Calculated properties

L12 MnPt3 in Pm-3m was studied in GGA-PBEsol, where its calculated band gap equals 0.00 eV.
Within r2SCAN+D3(BJ), a nanosheet of Hf3S4SeTe in Cm (2L) is found to have a calculated band gap of 0.42 eV.